Computed values

With B3LYP-D4/C-PCM with no outer waters, we obtain for aqueous [BiF(H2O)7]²⁺ (dodecahedral, singlet) a r(Bi–F) of 2.156 Å, a shortest Bi–Ow bond distance of 2.522 Å and a longest Bi–OH2 bond length of 2.712 Å.